Calculated properties

Q: What does r²SCAN give for MnGaSi (space group I4/mmm, tetragonal)?
A: The shear modulus G is 89 GPa and the Young's modulus is 223 GPa.

Task: estimate the r2SCAN+rVV10 result for K2In2TeS3 (space group C2/c, monoclinic).
Answer: mass density 3.64 g/cm³, E_hull (compound itself excluded from the hull) 24 meV/atom and crystal binding energy relative to isolated atoms 3.43 eV/atom

Q: What does r2SCAN+rVV10 give for TiNiSb (space group F-43m, cubic)?
A: The incompressibility is 138 GPa.

Q: What does r²SCAN give for Co2AlSi (space group Fm-3m)?
A: The shear modulus G is 123 GPa and the Young's modulus is 310 GPa.